Calculated properties

According to DFT (r2SCAN), hexagonal Zr4SiC2Sb (space group P-6m2, No. 187) has a R(450 nm) of 47 %, a R(550 nm) of 48 %, a R(633 nm) of 50 % and a R(650 nm) of 51 %.
According to hybrid DFT (HSE06), hexagonal ZrBr3 (space group P6_3/mcm, No. 193) has a calculated band gap of 0.87 eV.
At the DFT (r2SCAN) level, monoclinic Ba2YbAmO6 (space group C2/m, No. 12) shows a magnetic moment per atom of 0.00 Bohr magnetons per atom.
According to DFT (r2SCAN), tetragonal Ga5Al4 (space group I4/mmm, No. 139) has a partial DOS of Ga 4s states at E_F per eV and Ga atom of 0.13, a partial DOS of Ga 4p states at E_F per eV and Ga atom of 0.25 and a partial DOS of Al 3p states at E_F per eV and Al atom of 0.22.
At the DFT (r2SCAN) level, TiCu7Al5 (space group Imm2) shows a free-carrier plasma frequency of 4.22 eV, an RMS Fermi velocity of 5.36 ×10⁵ m/s, a resistivity–mean free path product (ρλ) of 15.8 ×10⁻¹⁶ Ω m², a smallest intraband plasma frequency of 3.76 eV, a largest principal value of ω_p of 5.03 eV and a ρ_0λ along the best axis of 11.3 ×10⁻¹⁶ Ω m².
At the r2SCAN+rVV10 level, monoclinic C16H16CuN2S4 (space group P2_1/c, No. 14) shows an effective mass of holes in the b direction of 12 m0 and a m_h* (∥ a) of 38 m0.
At the DFT (r2SCAN) level, monoclinic Mg3Hf2TaN6 (space group C2/m, No. 12) shows a V_zz(Hf) of 2.51 ×10²¹ V/m², a quadrupole asymmetry parameter for hafnium of 0.25, an unsigned quadrupole coupling constant (QCC) of Hf of 204 MHz, a highest Hf NQR frequency of 43.5 MHz, a V_zz(Ta) of 5.93 ×10²¹ V/m² and a quadrupole asymmetry parameter for tantalum of 0.74.
According to DFT (r2SCAN), cubic Zr4Ru7As6 (space group Im-3m, No. 229) has an atomic volume of 15.8 Å³ per atom.
At the DFT (r2SCAN) level, LaMg2Al10 (space group Fmmm) shows a V_zz(La) of 1.29 ×10²¹ V/m², a quadrupole asymmetry parameter for lanthanum of 0.05, an unsigned quadrupole coupling constant (QCC) of La of 6.41 MHz, a highest La NQR frequency of 1.37 MHz, a V_zz(Mg) of -0.30 ×10²¹ V/m² and a quadrupole asymmetry parameter for magnesium of 0.57.
At the DFT (r2SCAN) level, monoclinic Zn2SiF8 (space group C2/m, No. 12) shows a closest Si–F contact distance of 1.69 angstrom and a closest Zn–F contact distance of 1.96 angstrom.
At the r2SCAN+rVV10 level, monoclinic Eu3Al2As4 (space group C2/c, No. 15) shows a magnetization of 1.08 T and a spin polarisation at the Fermi level of 100 %.
At the DFT (r2SCAN) level, tetragonal Mo2Fe5SiB2 (space group P4/mbm, No. 127) shows a V_zz(Mo) of 7.99 ×10²¹ V/m², a quadrupole asymmetry parameter for molybdenum of 0.75, an unsigned quadrupole coupling constant (QCC) of Mo of 4.25 MHz, a highest Mo NQR frequency of 1.17 MHz, a V_zz(Si) of 1.63 ×10²¹ V/m² and a quadrupole asymmetry parameter for silicon of 0.00.
At the r2SCAN+U level, rhombohedral K2MnU3O11 (space group R-3c, No. 167) shows a closest U–O contact distance of 1.91 angstrom, a closest Mn–O contact distance of 2.20 angstrom and a closest K–O contact distance of 2.80 angstrom.
At the r2SCAN+rVV10 level, monoclinic C12H6HgI2N2O2 (space group Cc, No. 9) shows a N 2p PDOS per atom integrated over occupied states of 3.5, a centre of gravity of the occupied N 2p states with respect to the top of the valence band of -4.69 eV, a H 1s PDOS per atom integrated over occupied states of 0.7, a centre of gravity of the occupied H 1s states with respect to the top of the valence band of -6.13 eV, an I 5p PDOS per atom integrated over occupied states of 5.5 and a centre of gravity of the occupied I 5p states with respect to the top of the valence band of -0.89 eV.
At the DFT (r2SCAN) level, trigonal Cs3ScV2O8 (space group P-3m1, No. 164) shows a calculated minimum direct band gap of 3.64 eV.
At the DFT (r2SCAN) level, rhombohedral YZr3Co8 (space group R3m, No. 160) shows a logarithmic derivative of the magnetic moment with respect to volume of 1.71 and a hydrostatic bulk modulus of 150 GPa.